crystal, method, result
"BaSnO3 (100) (Pm-3m) with a Ba2PbO4 (001) (I4/mmm) overlayer, fit 4", r²SCAN+rVV10 with HSE06 band edges, hole barrier from Ba2PbO4 into BaSnO3 0.199 eV; electron barrier from BaSnO3 into Ba2PbO4 0.0242 eV
Fm-3m HfO2(110) on Fm-3m RbCl(100), r²SCAN+rVV10 with HSE06 band edges, hole barrier from HfO2 into RbCl 0.878 eV; electron barrier from RbCl into HfO2 0.0182 eV